{"compound": "Cd2CsCu2KS4", "space_group": "Cmm2", "method": "LDA+U", "electron effective mass m* [m_e]": 0.31}